surface-bound CHC on the mixed Co/Si-terminated (100) plane of CoSi (slab area 1.17 × 10⁻¹⁴ cm² per cell) was studied in r2SCAN+rVV10//rev-vdW-DF2 (remark: not checked against measurements; the slab's lower magnetic state isn't used), where its ΔE_f per adsorbate at 0.9 nm^-2 vs. CH4(g) and H2(g), mean equals 3.51 eV, its ΔE_f per adsorbate at 1.7 nm^-2 vs. CH4(g) and H2(g), mean equals 3.51 eV, its ΔE_f per adsorbate at 2.6 nm^-2 vs. CH4(g) and H2(g), mean equals 3.46 eV, its ΔE_f per adsorbate at 4.3 nm^-2 vs. CH4(g) and H2(g), mean equals 3.51 eV and its ΔE_f per adsorbate at 5.1 nm^-2 vs. CH4(g) and H2(g), mean equals 3.51 eV. a layer of adsorbed CH on silicon-terminated NiSi2 (111) (slab area 1.15 × 10⁻¹⁴ cm² per cell) was studied in rev-vdW-DF2 (remark: not checked against measurements; the surface itself rearranges), where its ΔE_f per adsorbate at 5.2 nm^-2 vs. CH4(g) and H2(g), mean equals 1.60 eV, its ΔE_f per adsorbate at 9.5 nm^-2 vs. CH4(g) and H2(g), mean equals 1.64 eV and its ΔE_f per adsorbate at 10.4 nm^-2 vs. CH4(g) and H2(g), mean equals 1.72 eV. Within optB88-vdW//rev-vdW-DF2, the iridium (211) surface with adsorbed SiH (slab area 1.09 × 10⁻¹⁴ cm² per cell) (remark: lies above a mixture of thinner and denser layers in rev-vdW-DF2) is found to have a ΔE_f per adsorbate at 12.8 nm^-2 vs. SiH4(g) and H2(g), mean of -1.35 eV. H adatom overlayer on Pt(111) (slab area 1.29 × 10⁻¹⁴ cm² per cell) was studied in rev-vdW-DF2, where its average formation energy per adsorbate with respect to H2 gas, 14.8 adsorbates/nm² equals -0.36 eV, its average formation energy per adsorbate with respect to H2 gas, 17.1 adsorbates/nm² equals -0.30 eV, its average formation energy per adsorbate with respect to H2 gas, 21.8 adsorbates/nm² equals -0.23 eV and its average formation energy per adsorbate with respect to H2 gas, 23.3 adsorbates/nm² equals -0.18 eV. Within optB88-vdW//rev-vdW-DF2, an adlayer of RuCp on Al-terminated RuAl(100) (slab area 1.61 × 10⁻¹⁴ cm² per cell) (remark: not checked against measurements; the program warned about an electronic state) is found to have an adsorbate formation energy averaged over the layer, 4.3 nm⁻², with chemical potentials set by Ru(s), CH4(g) and H2(g) of 5.30 eV. surface-bound NH on the mixed N/Ti-terminated (100) plane of TiN (slab area 1.07 × 10⁻¹⁴ cm² per cell) was studied in rev-vdW-DF2 (remark: not checked against measurements; the surface itself rearranges; may be far too high, as forms that rebuild the surface were set aside), where its ΔE_f per adsorbate at 7.5 nm^-2 vs. NH3(g) and H2(g), mean equals 0.90 eV. H adatom overlayer on Rh(111) (slab area 1.01 × 10⁻¹⁴ cm² per cell) was studied in optB88-vdW//rev-vdW-DF2, where its average formation energy per adsorbate with respect to H2 gas, 13.9 adsorbates/nm² equals -0.43 eV, its average formation energy per adsorbate with respect to H2 gas, 15.9 adsorbates/nm² equals -0.43 eV, its average formation energy per adsorbate with respect to H2 gas, 19.9 adsorbates/nm² equals -0.29 eV and its average formation energy per adsorbate with respect to H2 gas, 23.8 adsorbates/nm² equals -0.20 eV. Within RPBE//rev-vdW-DF2, a layer of adsorbed NH2 on silicon-terminated NbSi2 (10-12) (slab area 1.53 × 10⁻¹⁴ cm² per cell) (remark: not checked against measurements; the surface itself rearranges) is found to have a ΔE_f per adsorbate at 7.8 nm^-2 vs. NH3(g) and H2(g), mean of -0.31 eV, a ΔE_f per adsorbate at 9.8 nm^-2 vs. NH3(g) and H2(g), mean of -0.14 eV, a ΔE_f per adsorbate at 11.7 nm^-2 vs. NH3(g) and H2(g), mean of 0.03 eV and a ΔE_f per adsorbate at 13.7 nm^-2 vs. NH3(g) and H2(g), mean of 0.17 eV. CH overlayer on tetragonal MoSi2(112) with Si termination (slab area 1.24 × 10⁻¹⁴ cm² per cell) was studied in RPBE//rev-vdW-DF2 (remark: not checked against measurements; the surface itself rearranges), where its ΔE_f per adsorbate at 4.8 nm^-2 vs. CH4(g) and H2(g), mean equals 1.44 eV, its ΔE_f per adsorbate at 6.5 nm^-2 vs. CH4(g) and H2(g), mean equals 1.46 eV, its ΔE_f per adsorbate at 8.1 nm^-2 vs. CH4(g) and H2(g), mean equals 1.54 eV, its ΔE_f per adsorbate at 10.5 nm^-2 vs. CH4(g) and H2(g), mean equals 1.76 eV and its ΔE_f per adsorbate at 12.1 nm^-2 vs. CH4(g) and H2(g), mean equals 1.98 eV. a layer of N adatoms on Si-terminated ZrSi2(021) (lattice parameters c < a < b) (slab area 0.92 × 10⁻¹⁴ cm² per cell) was studied in optB88-vdW//rev-vdW-DF2 (remark: not checked against measurements; the surface itself rearranges), where its average formation energy per adsorbate with respect to N2 gas, 17.5 adsorbates/nm² equals -1.16 eV and its average formation energy per adsorbate with respect to N2 gas, 18.6 adsorbates/nm² equals -1.15 eV. an adlayer of MoCp on Mo(111) (1.2 nm² cell) was studied in optB88-vdW//rev-vdW-DF2 (remark: not checked against measurements), where its adsorbate formation energy averaged over the layer, 0.8 nm⁻², with chemical potentials set by Mo(s), CH4(g) and H2(g) equals 3.34 eV, its adsorbate formation energy averaged over the layer, 1.7 nm⁻², with chemical potentials set by Mo(s), CH4(g) and H2(g) equals 3.41 eV, its adsorbate formation energy averaged over the layer, 2.5 nm⁻², with chemical potentials set by Mo(s), CH4(g) and H2(g) equals 3.56 eV and its adsorbate formation energy averaged over the layer, 3.3 nm⁻², with chemical potentials set by Mo(s), CH4(g) and H2(g) equals 3.59 eV. P adlayer on the mixed Co/Si-terminated CoSi2(110) surface (slab area 1.21 × 10⁻¹⁴ cm² per cell) was studied in r2SCAN+rVV10//rev-vdW-DF2 (remark: not checked against measurements; the surface itself rearranges), where its ΔE_f per adsorbate at 16.5 nm^-2 vs. PH3(g) and H2(g), mean equals -0.42 eV.